Simulation summary

At the r²SCAN level, ordered W$_{0.25}$Mo$_{0.75}$ in P4/mmm, No. 123 shows a calculated electronic band gap of 0.00 eV.
At the r²SCAN level, Pt$_{3}$PdGe$_{2}$Si$_{2}$ in Pm, No. 6 ((010) biaxial strain, ε = +1.5%) shows a calculated electronic band gap of 0.00 eV.
According to BLYP, HfWO$_{4}$ in Cmmm, No. 65 ((001) biaxial strain, ε = -1%) has a calculated electronic band gap of 0.00 eV.
At the HSEsol level, IrSb3 in Im-3 shows a calculated electronic band gap of 0.65 eV.
According to PBE0@PBE, anti-K2NiF4-type Ca$_{4}$Bi$_{2}$O (+3% strain along [001], no Poisson relaxation) has a calculated electronic band gap of 2.32 eV.
At the GGA-PBE level, CoNi$_{2}$Si$_{6}$ in Immm, No. 71 (+2% [100] uniaxial strain) shows a calculated electronic band gap of 0.00 eV.
At the HSEsol level, Ba$_{2}$SnPbO$_{6}$ in P4/mmm, No. 123 (2.5 GPa) (remark: doubtful: the step to a band edge, which was taken from another method's bands, may not hold here) shows a calculated electronic band gap of 0.75 eV.
According to r²SCAN, PdPtSi in P$\bar{6}$2m, No. 189 (fixed PdNiSi cell) has a calculated electronic band gap of 0.00 eV.
At the HSE06@PBE level, Rb$_{2}$PbO$_{3}$ in Cmcm, No. 63 (fixed Cs$_{2}$PbO$_{3}$ cell) shows a calculated electronic band gap of 2.56 eV.
According to GGA-PBEsol, InNaO in P4/mmm, No. 123 ((001) biaxial strain, ε = -1.2%) has a calculated electronic band gap of 0.00 eV.
At the r²SCAN level, MgLu$_{2}$O$_{4}$ in I4/mmm, No. 139 shows a calculated electronic band gap of 3.90 eV.
According to r²SCAN, MnNiP in P$\bar{6}$2m, No. 189 has a calculated electronic band gap of 0.00 eV.
According to GGA-PBE, Rb$_{2}$MnSe$_{2}$ in Ibam, No. 72 (+2.4% (100) biaxial strain, out-of-plane dimension fixed) has a calculated electronic band gap of 1.14 eV.
At the GGA-PBEsol level, hexagonal La$_{2}$O$_{3}$ (+3% (0001) biaxial strain, out-of-plane dimension fixed) shows a calculated electronic band gap of 3.55 eV. As measured, unstrained La2O3 (P-3m1) has a band gap of 5.7 eV.
According to GW (G0W0 from PBE), AgTaO$_{3}$ in Pm$\bar{3}$m, No. 221 has a calculated electronic band gap of 2.58 eV.
According to HSE03, CuZnO$_{2}$ in P$\bar{4}$m2, No. 115 has a calculated electronic band gap of 0.00 eV.